Crystal, Space group, Case, Functional, Remark, Result
stepped V(110) surface with a single Al adatom at a close-packed step, -, -, GGA-PBEsol, -, "d(V)_min at the bottom of the step 2.58 Å; qB at the foot of the step -0.05 e; Hirshfeld spin moment, absolute value, at the step's foot 0.00 Bohr magnetons"
4H-SiC, P63mc, "Mg on Si's site next to P on C's site, on the quasi-cubic site of C and the quasi-cubic site of Si, net spin 3 μB at charge +2 and 2 μB at charge +1", DD-r²SCAN, "the spin is unsure; such barriers missed their lab check, and real ones can be far lower", "Eb,p (classical, CC diagram, q = +1 before capture) 0.02 eV; nonradiative hole capture barrier in the Marcus approximation, charge state +1 before capture 0.02 eV"
interface model of orthorhombic Hf0.5Zr0.5O2(100) on a-SiO2, -, Zr atom (bonded to 6 O at 2.13 to 2.74 Å; 1.7 Å from the defect's centre; 3.8 Å into the orthorhombic Hf0.5Zr0.5O2 from the interface) at an O vacancy (charge -2; 3.0 Å into the orthorhombic Hf0.5Zr0.5O2 from the interface) in a stack, HSE06 ΔSCF, atoms' shifts narrowly missed their lab check; one small model of the interface; the alloy is an ordered stand-in, Zr 3d core-level shift vs. the average line in pristine orthorhombic Hf0.5Zr0.5O2 -2.51 eV
amorphous oxide with a metal composition of In:Ga:Zn = 4:2:3, -, "In atom (with a share of the trapped electrons; neighbours O at 2.13, 2.20, 2.20 and 2.52 Å; nearest metal In at 2.96 Å; 4.1 Å from the defect) at an O vacancy holding one H (charge -1; as H on metal; the missing O was bonded to 1 In, 1 Ga and 1 Zn; nearest metals Ga at 1.8 Å, Zn at 2.5 Å, In at 2.6 Å, Zn at 3.0 Å and In at 3.5 Å)", HSE06 ΔSCF on r²SCAN geometries, "not checked against measurements; a learned potential made the glass; it may ionize in a larger cell; metals trap two of the electrons, and in HSE06 such forms are almost never as stable as charge +1; without the cell's charged background, about 0.2 eV higher per unit of positive charge", ΔEB(In 3d) with respect to the pristine-film In average -0.73 eV
wurtzite AlN, P63mc, "interstitial N, charge +3, Cs symmetry", RPBE at r²SCAN's lattice, -, length of the defect's N-N bond 1.147 Å
RuSi, Pm-3m, "vacancy-mediated Cu diffusion, occupying the Si lattice site, associated with a missing Si atom", PBEsol on r²SCAN geometries, not checked against measurements; activation energies built on it missed their lab check, "migration barrier in all three dimensions 2.25 eV; highest transition-state energy among the impurity hops, referenced to the ground-state impurity–vacancy complex 2.25 eV"
ZnSe, -, K at the Zn position, DD-RSH-CAM, this method missed its lab check, most positive stable charge state 1 e; lowest thermodynamically stable charge state -1 e
V_O defect in the interface region of Si4O5N2 on Si(001), -, "4.7 Å into the amorphous Si4O5N2 from interface 1, total charge 0, reaction: among the atoms of Si-Si + HF, a step that breaks F-H and forms Si-H and Si-F", RPBE, one path at one site in one model; a more direct path may be much lower; may include a change elsewhere in the stack; no saddle lies above both ends; not checked against measurements, energy of the transition state with respect to the neutral site plus free HF 0.82 eV
an extra Sb atom in amorphous Ni55W45, -, "relaxed from the largest voids, mean over sites", RPBE on r²SCAN geometries, not checked against measurements; a learned potential made the glass, solution energy referenced to bulk Sb 0.87 eV; saddle-point energy of the lowest-barrier hop relative to bulk Sb 2.53 eV
"H3PO4-mediated Si–N bond scission by water at the Si(NH2)2-NH unit of the Si(NH2)2NH(SiH2NH) ring (silicon nitride cluster model, aqueous phase)", -, "with 3 extra explicit water molecules and 1 M etchant, via an associative route", r²SCAN-D4/SMD//B3LYP-D4, this method missed its lab check, "Gibbs free energy of association of the separated reactants into the reactant complex at 25 °C -9.8 kJ mol⁻¹; Gibbs energy of activation Δ‡G for TS1 measured from the isolated reactants (formation of the Si-O bond, 25 °C) 1.8 kJ mol⁻¹; Gibbs free energy of the first intermediate (adduct) relative to the separated reactants at 25 °C -10.2 kJ mol⁻¹; relative Gibbs energy of the adduct INT2 (25 °C, separated reactants as zero) -43.1 kJ mol⁻¹; ΔG(separated reactants → H-transfer TS3) at 25 °C -43.0 kJ mol⁻¹; relative free energy ΔG of the adduct INT3 at 25 °C with the separated reactants as reference -66.8 kJ mol⁻¹"
monoclinic ZrO2, P2_1/c, "N–Ge defect pair (N(O)–Ge(Zr)), minimum-energy configuration at every charge state", HSE06, its two charges lie on unlike sites or axes; not checked against measurements, "(−/+) CTL above the VBM 2.22 eV; pressure dependence of the (+1/-1) level above EV, d(ET − EV)/dP 3 meV/GPa; pressure coefficient of the (+1/-1) transition level relative to the conduction band, as depth below the CBM -6 meV/GPa"
"clean Si0.5Ge0.5(001)-(2×1), coherently strained to the Si lattice constant (−2.0%)", -, "reaction BH3(g) → BH2* + H* (dissociative adsorption; BH2 goes to the Ge atom and H to the Si atom) at the two atoms of one dimer (bare Si and bare Ge), 2.36 nm² supercell", HSE06-D3(BJ)//r²SCAN+rVV10, r2SCAN+rVV10 missed its lab check on barriers; one random arrangement of the alloy; other bonds change too, ΔE‡_rev 0.20 eV
gas-phase protolysis Ti(N(CH3)2)2Cl2 + N2H4 → Ti(N(CH3)2)2(NH2NH)Cl + HCl, -, -, r²SCAN-D4//ωB97X-D3(BJ), the same calculation in ωB97M-V missed its lab check on transition metals' reaction enthalpies, ΔHr(T = 298 K) 58.2 kJ mol⁻¹
TaN, P-6m2, "Li migration by the vacancy mechanism, on Ta's site, paired with a vacancy of Ta", r²SCAN, this method missed its lab check; a structure wasn't relaxed in its final electronic state, Q at fixed vacancy concentration 2.01 eV
NiAl3, Pnma, "cementite structure with lattice parameters c < a < b, shear on the (110) plane in the [001] direction, remaining stresses relaxed to zero", r²SCAN, -, change in volume when sheared to 1.4% strain 0.0 %; change in volume when sheared to 3.5% strain 0.1 %; change in volume when sheared to 7% strain 0.2 %; change in volume when sheared to 8.8% strain 0.3 %; change in volume when sheared to 10.5% strain 0.5 %; change in volume when sheared to 12.2% strain 0.7 %
amorphous In-Zn mixed oxide with a molar In-to-Zn ratio of 2:1, -, "In atom (bonded to 5 O; 3.01 Å from the defect) at an O vacancy (charge 0; the missing O was bonded to 3 In; nearest metals In at 1.7 Å, In at 2.3 Å, In at 2.5 Å, In at 3.0 Å and In at 3.2 Å)", r²SCAN, not checked against measurements; a learned potential made the glass; the structure isn't a minimum in HSE06; with the core hole its sign may differ, "In 1s XPS binding energy shift (initial-state approximation) referenced to the mean of all In sites in the defect-free film 0.21 eV; In 1s binding energy shift in the initial-state approximation, relative to the same atom without the defect 0.18 eV"
gas-phase formation of Ti(SiHCl2)Cl3 and CH4 from Ti(CH3)Cl3 and SiH2Cl2 by silylation, -, -, CCSD(T)//ωB97X-D3(BJ), not checked against measurements, ΔHr(T = 298 K) 1.2 kJ mol⁻¹
H_i in a-In-Hf-Zn-O (In:Hf:Zn = 3:1:2), -, "145-atom cell, configuration 1", HSE06 (relaxed in HSE06), a learned potential made the glass; not checked against measurements; the RPA puts such levels lower in energy, "Ec − E(+1/-1) between the ground-state sites of the two charge states (q = -1: hydride only) -0.42 eV; depth of the thermodynamic transition level ε(+1/-1) below the CBM, using the most stable site for each charge -0.03 eV"
germanium on the gallium site near the interface of a-Al2O3 on a-InGaZnO4, -, "0.2 Å into the amorphous InGaZnO4 from interface 2, at a site bonded to 5 O, Fermi level at the VBM of amorphous InGaZnO4, against Ge and α-Ga", HISS, one site in one model; a hybrid's energy for a metal is a doubtful reference; not checked against measurements, E_f (q = +1) -2.27 eV
HCOOH* dissociation to COOH* + H* on N(CH3)2/Mo(110) with 2.7 N(CH3)2 species/nm², -, supercell area of 1.12 nm², RPBE//rev-vdW-DF2, any barrier to entering the layer is left out, transition-state energy referenced to the vapor-phase reactant -0.22 eV
amorphous In-Ga mixed oxide with a molar In-to-Ga ratio of 1:1, -, "In atom (bonded to 6 O; 3.98 Å from the defect) at an O vacancy holding two H (charge +2; as one H on metal and a hydroxyl; the missing O was bonded to 3 Ga; nearest metals Ga at 1.9 Å, Ga at 2.0 Å, Ga at 2.4 Å, In at 3.3 Å and Ga at 3.3 Å)", LAK on r²SCAN geometries, "such values missed their lab check, which had only other elements; a learned potential made the glass", ¹¹⁵In quadrupole coupling C_Q (eQV_zz/h) 115 MHz
Si32P4O74 supercell representing PSG with Si/P = 8, -, "reaction P-O + H2S → P-SH + H-O of one molecule with one P-O bond, one representative site, d(P–O) = 1.58 Å, ∠P–O–P = 132°, attacked P bound to 4 O, leaving O to 2 P", r²SCAN+rVV10, this method missed its lab check on reaction energies; the glass is a bond-switching model, "ΔrE relative to the infinitely separated molecule and glass, negative if exoergic 1.26 eV"
"Pt_6/β-Si3N4(10-10) with surface NH2 and NH densities of 4.5 and 4.5 nm⁻², respectively", -, "most stable cluster geometry obtained, surface reaction not included", HSE06+D3(BJ)//r²SCAN+rVV10, the same calculation in r2SCAN+rVV10 missed its lab check; an atom lies within the surface; a lower flat form between the capping groups may have been missed; rests on an intact structure that is metastable against reacting with the surface; the flat form isn't level, energy gain per atom on clustering of isolated adatoms (positive if clustering is favourable) 1.29 eV
Pca2₁ Hf0.5Zr0.5O2 with Ga on 3.12% and P on 3.12% of the cation sites, -, "0 GPa, one Hf15Zr15GaPO64 quasirandom supercell, spatially uniform +P to −P switching, tetragonal pathway", r²SCAN, not checked against measurements; the tetragonal structure is distorted, "energy barrier for polarization reversal 41.1 meV per formula unit; energy of the switched state relative to the initial state, with the dopant sites unchanged -7.4 meV per formula unit; spontaneous polarization Ps (half the switched charge along c) 42.1 μC cm⁻²"